## Ir$_4$P$_4$ScTa$_2$Y in #6
DFT (r2SCAN) results
average volume per atom: 18 Å³ per atom

## scandium sesquisulfide in #70, point defect Pd$_\text{Sc}$ (site 1 of 2), sublattice concentration 1/16
DFT (r2SCAN) results
lattice parameter along the a axis: 7.421 Å
b-axis lattice constant: 10.37 Å
c lattice constant: 22.07 Å
avg. dopant–NN distance (6 neighbors): 2.516 Å
change in cell volume per atom: -0.568 %

## Ga$_2$InP$_3$ in #156, point defect V$_\text{Ga}^{0}$ (site 1 of 4), 36-atom simulation cell
DFT (r2SCAN) results
remark: doubtful: the moment doesn't fit the electron count, so bands are partly filled on this k-mesh
total magnetic moment per cell: 1.816 μB
highest spin magnetic moment among all atomic sites: 0.247 μB

## AuC$_2$Li (11$\bar{2}$0) in #187, film 16.9 angstroms in thickness
PET-OMat-S (machine-learned potential) results
surface energy per unit area: 0.2 J m⁻²

## Ba$_4$BrFN$_2$ in #166, point defect As$_\text{N}$, sublattice concentration 1/8
MACE-MPA-0 (machine-learned potential) results
substitution energy E$_{sub}$: -0.5 eV

## In$_3$Mg$_2$Ni$_3$ in #193, point defect H$_\text{i}^{0}$, 32-atom simulation cell
r2SCAN+rVV10 results
density of states N(E) averaged over approximately E$_F$ ± 0.4 eV: 0.325 states/eV per atom

## Ag$_3$Au$_2$ (001) in #71, film 21.5 angstroms in thickness
DFT (PBEsol) results
WF: 4.2 eV

## AuLaZn$_2$ (001) in #63, film 13.5 angstroms in thickness
r2SCAN+D3(BJ)-ATM results
density of states N(E) averaged over approximately E$_F$ ± 0.2 eV: 0.663 states/eV per atom